MnPtCuGa (space group F-43m) by r²SCAN => ε″ (interband, 3 eV) 11, ε″ (interband, 5 eV) 9.7
Sr2Pt4Zn5 (space group Fmmm) by r²SCAN => ε″ (interband, 3 eV) 7.7, ε″ (interband, 5 eV) 5.1
Ni3Zn5 (space group I4/mmm) by r²SCAN => ε″ (interband, 3 eV) 13, ε″ (interband, 5 eV) 9.3
La2Au3Ge (space group Fmmm) by r²SCAN => ε″ (interband, 3 eV) 7.2, ε″ (interband, 5 eV) 8.2